DFT results

TiMo6Co (C2/m), neutral Vac_Mo defect (next to 3 Co, 10 Mo and 1 Ti), supercell of 24 atoms by DFT-r2SCAN => mean radial displacement of the defect's first coordination shell (positive outward) -0.020 Å, largest displacement magnitude among host-lattice atoms 0.060 Å
(110) NH4At surface (P-43m), d_slab = 15.4 Å by DFT-PBEsol => E_vac − E_CBM 2.56 eV
Pb2Ge8Se3STe6 (Cm) by DFT-r2SCAN => theoretical density 6.146 g/cc, mean nearest-neighbor separation 2.724 Å, lattice parameter a 34.18 Å, cell length b 4.148 Å, cell parameter along the c axis 7.796 Å, conventional unit-cell parameter β 96.98 degrees
Sb4O5Br2 (P21/c), neutral Vac_Br defect, supercell of 44 atoms by DFT-PBEsol (remark: doubtful: the cell isn't fully relaxed) => total spin magnetic moment of the cell 1 μB, maximum local spin moment 0.098 μB
Sr2RuNbO6 (Fm-3m), Ni_Ru defect, 1 out of 4 by optB88-vdW => density of states N(E) averaged over approximately EF ± 0.4 eV 0.336 states/eV per atom, degree of spin polarisation around EF -35.18 %, total spin magnetic moment of the cell 5.449 μB, maximum local spin moment 1.451 μB
VWIr2 (P4/mmm), neutral H_i defect, supercell of 32 atoms by DFT-PBEsol => density of states N(E) averaged over approximately EF ± 0.4 eV 0.738 states/eV per atom
CoPt2Ni (Pmm2), (110) surface, 8.6 Å film by HSEsol (remark: doubtful: the cells may be in different spin or electronic states, so their differences needn't come from the stated change) => density of states N(E) averaged over approximately EF ± 0.2 eV 0.319 states/eV per atom, degree of spin polarisation around EF -22.73 %, maximum local spin moment 2.424 μB
Po2SO3 (Pn-3m) by DFT-PBEsol => volume 16.3 A^3/atom
Zr3B4 (Immm) by DFT-r2SCAN => density of states N(E) averaged over approximately EF ± 0.2 eV 0.438 states/eV per atom
SrCr2As2 (I4/mmm), neutral Vac_Sr defect, relative to the pure elements, supercell of 25 atoms by vdW-DF-C09 (remark: not the ground state; doubtful: it includes the strain energy of another functional's geometry) => formation enthalpy 3.17 eV
RhPd12Ag3 (P4/mmm) by DFT-PBEsol => density of states N(E) averaged over approximately EF ± 0.4 eV 1.252 states/eV per atom, degree of spin polarisation around EF -3.26 %, maximum local spin moment 0.502 μB
HfTiMo2N2 (Imma) by DFT-r2SCAN => incompressibility 263 GPa
2H-NbS2 (P63/mmc) by r2SCAN+D3(BJ) (remark: doubtful: the cells may differ in a second way, such as a distortion that only some of them made, so their differences needn't come from the stated change) => density of states N(E) averaged over approximately EF ± 0.4 eV 0.693 states/eV per atom
(101) NaPoSe2 surface (I41/amd), d_slab = 16.0 Å by r2SCAN+D3(BJ)+SOC => work function φ 4.20 eV
(100) Hf4MoGe3 surface (I4/mcm), d_slab = 10.4 Å by DFT-HSE06 => calculated E_gap 0.00 eV
Zr6CuSb2 (P-62m) by DFT-PBEsol => density of states N(E) averaged over approximately EF ± 0.4 eV 0.847 states/eV per atom
CaZnSn (F-43m), neutral Ca_Sn defect, relative to the pure elements, supercell of 24 atoms by DFT-PBEsol => formation enthalpy 2.56 eV
Nb2MnIr3 (P2/m) by PBEsol+DMFT => maximum long-time d-shell magnetic moment in the paramagnetic phase 1.907 μB, largest instantaneous d-electron local moment 2.711 μB, quasi-particle mass in units of the bare band mass 2.772
Ti3N (P6322), neutral Ar_i defect, supercell of 24 atoms by DFT-PBEsol (remark: doubtful: the average over energy may be far from the value at the Fermi level itself, and can even change the other way) => density of states N(E) averaged over approximately EF ± 0.4 eV 0.718 states/eV per atom
NiCu2Al3 (P4/mmm) by DFT-HSE06 (remark: doubtful: it includes the strain energy of another functional's geometry) => formation energy from the elements -0.39 eV atom⁻¹
Pt6Cu8SnPb (P-1) by DFT-PBEsol => volume 14.1 A^3/atom
(100) Sc4AsS3 surface (I4/mmm), d_slab = 5.2 Å by r2SCAN+D3(BJ)-ATM => work function φ 3.20 eV
Sr2PdCu4Sb3 (P-4m2) by DFT-PBEsol => density of states N(E) averaged over approximately EF ± 0.4 eV 0.297 states/eV per atom
PtPd2Au (C2/m) by DFT-PBEsol => density of states N(E) averaged over approximately EF ± 0.4 eV 1.273 states/eV per atom